When YGdO3 (space group P3m1) (+2% uniaxial strain along [1-100]) is calculated with GGA-PBEsol, the mean transverse strain is -0.809 %.
We ran PBE+D3(BJ) on MoW3S4Se4 (space group P3m1) (-2.4% uniaxial strain along [1-100]) and found that its mean transverse strain is 0.424 %.
We ran GGA-PBE on PdCo (space group P3m1) (+1.2% uniaxial strain along [0001]) and found that its mean transverse strain is -0.317 %.
We ran GGA-PBE on Sn2Si3Ge5 (space group R3m) (-1.5% uniaxial strain along [0001]) and found that its mean transverse strain is 0.274 %.
When CuPt-ordered AlGaAs2 (+3% uniaxial strain along [1-100]) is calculated with GGA-PBE, the mean transverse strain is -0.665 %.
When SnNa4S4 (space group P-421c) (+1% uniaxial strain along [110]) is calculated with GGA-PBE, the mean transverse strain is -0.176 %.
We ran GGA-PBEsol on In5Sb4As (space group R3m) (-1.5% uniaxial strain along [0001]) and found that its mean transverse strain is 0.371 %.
We ran GGA-PBE on AgNaO (space group I4/mmm) (-2% uniaxial strain along [001]) and found that its mean transverse strain is 0.382 %.
We ran GGA-PBE on Ga5In3N4As4 (space group P3m1) (-0.75% uniaxial strain along [1-100]) and found that its mean transverse strain is 0.216 %.
We ran GGA-PBEsol on ScInAl2O6 (space group P-3m1) (-2% uniaxial strain along [11-20]) and found that its mean transverse strain is 0.640 %.
When In4GaPAs4 (space group R3m) (-1.2% uniaxial strain along [0001]) is calculated with GGA-PBEsol, the mean transverse strain is 0.291 %.
When AlInCu2O4 (space group P-3m1) (-1% uniaxial strain along [0001]) is calculated with GGA-PBE, the mean transverse strain is 0.379 %.
When AgCs2SbI6 (space group P4/mmm) (-2.25% uniaxial strain along [110]) is calculated with GGA-PBE, the mean transverse strain is 0.865 %.
We ran GGA-PBEsol on Al3TaHfC4 (space group P-6m2) (+0.8% uniaxial strain along [1-100]) and found that its mean transverse strain is -0.209 %.
We ran r²SCAN on Bi2Mg2Ca (space group P-3m1) (-1.5% uniaxial strain along [0001]) and found that its mean transverse strain is 0.285 %.
When AlGa2P3 (space group P3m1) (-1.2% uniaxial strain along [1-100]) is calculated with GGA-PBEsol, the mean transverse strain is 0.295 %.